{"compound": "Ge", "space_group": "P43212", "system": "Mn substituting for Ge (site 1 of 2), 1 in 48", "method": "r2SCAN meta-GGA", "substitutional energy [eV]": 1.3}
{"compound": "trigonal FeSb₂Zr₆", "space_group": "P31m", "system": "Ta substitutional on Zr (14-fold site), 1 in 18", "method": "MS-PBEl", "remark": "doubtful: it includes the strain energy of another functional's geometry", "substitutional energy [eV]": 0.4}
{"compound": "orthorhombic GeIr₂LaP", "space_group": "Cmme", "system": "Pb substitutional on Ge, 1 in 6", "method": "r2SCAN meta-GGA", "substitutional energy [eV]": 1.8}
{"compound": "rhombohedral Pt₄Zr₃", "space_group": "R3̄", "system": "Al substitutional on Pt (site 1 of 3), 1 in 16", "method": "PET-OMat-S (machine-learned potential)", "substitutional energy [eV]": 1.2}